compound	system	functional	remark	result
α-cristobalite SiO2(101) with 4.9 single silanols per nm²	reaction Y-O-H* + GaMe3 → Y-O-GaMe2* + CH4 (next cycle's ligand exchange; following O-H* + YCp3 → O-Y(C5H5)2* + CpH and then O-Y(C5H5)2* + H2O → O-Y(C5H5)(OH)* + CpH and then O-Y(C5H5)(OH)* + H2O → O-Y(OH)2* + CpH; the grafted Y is bonded to three O and one OH of the surface), 1.63 nm² cell	rev-vdW-DF2//r2SCAN+rVV10	r2SCAN+rVV10 missed its lab check on barriers; a surface group had already gained or lost an atom, unlike in the equation; the starting fragment isn't quite the equation's	activation barrier (from the adsorbed state) 1.28 eV; transition-state energy (relative to the separated reactants) 0.07 eV; reverse barrier (from the adsorbed products) 1.53 eV
Ge(111):H (1 H per top Ge)	etch step (*Ge)GeHCl2 → *GeH + GeCl2(g) (GeCl2 leaving), 1.25 nm² supercell	rev-vdW-DF2//r2SCAN+rVV10	r2SCAN+rVV10 missed its lab check on barriers	activation barrier 1.44 eV
amorphous HfSiO4	reaction Hf-O + H2S → Hf-SH + H-O of one molecule with one Hf-O bond, at one 1.97 Å bond picked for a low product, with the attacked Hf bonded to 6 O, and the leaving O to 2 Hf at an angle of 107° to the bond	rev-vdW-DF2 on r2SCAN+rVV10 geometries	barely checked against measurements; a learned potential made the glass; other bonds change too; probably about 0.2 eV too low, to judge by coupled cluster on molecules; the search is unsure in glasses with a metal; includes the molecule's move from another atom, where it may react more easily; the attacked bond doesn't fully break	activation barrier (from the molecule's lowest state beside the bond) 0.93 eV
β-Si3N4(0001) with 6.0 NH2 and 6.0 NH per nm²	reaction N-Zr(NH2)(NMe2)2* + NH3 → N-Zr(NH2)2(NMe2)* + HNMe2 (co-reactant's ligand exchange; following N-H* + Zr(NMe2)4 → N-Zr(NMe2)3* + HNMe2 and then N-Zr(NMe2)3* + NH3 → N-Zr(NH2)(NMe2)2* + HNMe2; the grafted Zr is bonded to one NH and one NH2 of the surface), 1.50 nm² cell	HSE06-D3(BJ)//r2SCAN+rVV10 with a CCSD(T) cluster correction	r2SCAN+rVV10 missed its lab check on barriers	activation barrier (from the adsorbed state) 0.97 eV; transition-state energy (relative to the separated reactants) 0.43 eV; reverse barrier (from the adsorbed products) 0.85 eV; overall barrier (largest rise from any state to a later one, desorption included) 1.00 eV
bare silicon (111) surface, 2×2 adatom–rest-atom reconstruction	etch step CCl4(g) → CCl3 (on 1 Si) + Cl (on 1 Si) (CCl4 breaking its C-Cl bond), surface unit cell of 1.54 nm²	r2SCAN+rVV10	not checked against measurements	activation barrier (from the adsorbed state) 0.20 eV; transition-state energy (relative to the separated reactants) -0.40 eV; reverse barrier 3.30 eV; overall barrier (largest rise from any state to a later one) 0.20 eV
dimerized Si₀.₅Ge₀.₅(100)-(2×1) with all dimer atoms singly capped by hydrogen	etch step (*Ge)2(*SiH)Ge• + HCl(g) → (*Ge)2(*SiH)GeCl + H(g) (the dangling bond taking Cl from HCl), 1.22 nm² supercell	rev-vdW-DF2//r2SCAN+rVV10	r2SCAN+rVV10 missed its lab check on barriers; one random arrangement of the alloy; semilocal DFT tends to lower or remove radicals' barriers	activation barrier (from the adsorbed state) 1.08 eV; transition-state energy (relative to the separated reactants) 0.85 eV; reverse barrier (from the adsorbed products) -0.01 eV; overall barrier (largest rise from any state to a later one, desorption included) 1.14 eV
hydroxylated α-Al2O3(0001), with 15.3 bridging OH per nm²	reaction O-H* + Sn(tBu)(NMe2)3 → O-Sn(tBu)(NMe2)2* + HNMe2 (first ligand exchange), 1.37 nm² cell	HSE06-D3(BJ)//r2SCAN+rVV10	r2SCAN+rVV10 missed its lab check on barriers; a lower path may exist	activation barrier (from the adsorbed state) 0.98 eV; transition-state energy (relative to the separated reactants) -0.24 eV; reverse barrier (from the adsorbed products) 0.00 eV
clean r-TiO₂(110)	reaction H2S → SH* + H* (dissociative adsorption), surface cell area 1.15 nm²	r2SCAN+rVV10	this method missed its lab check on barriers; sensitive to the slab's thickness	activation barrier (from the adsorbed state) 0.12 eV; transition-state energy (relative to the separated reactants) -0.69 eV; reverse barrier 0.32 eV
hydroxylated monoclinic HfO2(001), with 7.6 bridging OH per nm²	reaction O-H* + O-AlMe2* → (O)2AlMe* + CH4 (later ligand exchange; following O-H* + AlMe3 → O-AlMe2* + CH4; the grafted Al is bonded to two O and one OH of the surface), 1.06 nm² cell	r2SCAN+rVV10	this method missed its lab check on barriers	activation barrier 0.67 eV